DFT results

Crystal  Space group  Case  Functional  Remark  Result
amorphous SiO2 surface model (OH coverage = 4.1 nm⁻²)  -  band of the antisymmetric deformation of CH3 bonded to N (mixed with the umbrella of CH3 bonded to N; 8 modes per cell) at the reacting site before the step O-H* + O-Hf(C5H5)(NMe2)2* → (O)2Hf(C5H5)(NMe2)* + HNMe2 (earlier: HfCp(NMe2)3 binds at O-H and loses NMe2 as HNMe2), 1.5 nm² cell  PBEsol  not checked against measurements; one small patch, and a learned potential made the glass  infrared intensity per cell for polarization perpendicular to the surface 18 km/mol
monoclinic HfO2  -  Mo_{Hf}, charge 0, spin 1, about C1 symmetry, nucleus: O with 1 Mo at 2.01 Å and 2 Hf at 2.06 to 2.15 Å, 2.01 Å from the atom with the most spin  r2SCAN on HSE06 geometries  -  ¹⁷O CQ -2.24 MHz; spin density integrated over the atom's Voronoi cell 0.053 electrons
amorphous InGaZnO4 of low density (5.53 g/cm³)  -  O atom (neighbours Ga at 1.92 Å (which has 4 O), Zn at 1.97 Å (4 O), Zn at 2.01 Å (4 O), In at 2.26 Å (6 O); 2.45 Å from the defect) at an O vacancy holding one H (charge -1; as H on metal; the missing O was bonded to 1 In and 2 Zn; nearest metals Zn at 1.2 Å, In at 1.9 Å, Zn at 2.1 Å, Ga at 3.1 Å and Zn at 3.7 Å)  HSE06 ΔSCF on r2SCAN geometries  not checked against measurements; a learned potential made the glass; metals trap two of the electrons, and in HSE06 such forms are almost never as stable as charge +1; includes a lasting rearrangement of the glass; without the cell's charged background, about 0.2 eV higher per unit of positive charge  ΔBE(O 1s) relative to the O mean in the defect-free film -0.32 eV
w-AlN  -  C_{Al}, charge +2, spin 1/2, about Cs symmetry, nucleus: Al with 4 N at 1.87 to 1.90 Å, 1.9 Å from the atom with the most spin  DD-PBE0 on HSE06 geometries  the isotropic part lacks core polarization  ²⁷Al isotropic hyperfine coupling constant -24.8 MHz; ²⁷Al dipolar hyperfine coupling b (A∥ = a_iso + 2b) 1.43 MHz
diamond cubic Si  Fd-3m  Ag on Si's site next to interstitial H, charge -1, spin 1/2, about Cs symmetry, nucleus: Ag with 1 H at 1.76 Å and 4 Si at 2.36 to 2.79 Å, part of the defect, 2.45 Å from the atom with the most spin  r2SCAN on HSE06 geometries  transition-metal guests' couplings missed their lab check; not fully relaxed; the orbital term is left out, and may be large  axial component b of the ¹⁰⁷Ag hyperfine tensor (A∥ = A_iso + 2b) -16.3 MHz
gas-phase dissociative electron attachment e⁻ + BMe2(NEtMe) → BMe2 + NEtMe⁻  -  -  B2GP-PLYP-D3(BJ)//ωB97X-D3(BJ)  not checked against measurements  0 K thermochemical threshold energy 4.64 eV
CH3C(CH)O adsorbed on the Ir(211) surface  -  -  optB88-vdW//rev-vdW-DF2  the same calculation in rev-vdW-DF2 missed its lab check  formation energy referenced to gas-phase CH4, H2O and H2 1.75 eV
pseudomorphic V on Pt(100)  -  -  r2SCAN+rVV10  -  equibiaxial mismatch strain εxx = εyy relative to the film's own bcc (100) (tensile > 0) -6.7 %
AlMe2Cl adsorbed on β-Si3N4(0001) with 6.0 Si-H and 6.0 NH per nm²  -  coverage 0.67 per nm², intact  r2SCAN+rVV10  -  Bader charge on the adsorbate (net, positive for electron loss) 0.02 e; shift in the local vacuum level above the surface upon adsorption 0.81 eV
exchange equilibrium [Sn(OH)6]^2- + C2H4O2 <=> [Sn(C2H3O2)(OH)5]^2- + H2O in aqueous medium  -  ligand, in any protonation state: acetate  r2SCAN-D4/SMD//B3LYP-D4 with no outer waters  not checked against measurements, and ωB97M-V/SMD's mean absolute error on binding constants is 8.1 log units  logarithm of the equilibrium constant (log_10 K) at 25 °C 5.8
trigonal Al3 Ni2  P-3m1  Mg_{Ni}  RPBE + defect scattering theory  not checked against measurements  average residual resistivity per at.% over crystal directions, dilute limit 7.09 μΩ cm per at.%
Ru(0001) with one in four surface atoms substituted by Al  -  -  PBEsol  the added element's arrangement is assumed  work function 4.94 eV